rhombohedral Mg4Se7O (R3) by LDA -> electron band mass 0.59 m₀
orthorhombic RbAu2AsSe4 (I222), under 1.5 GPa pressure by DD-RSH-CAM -> calculated Eg 1.5 eV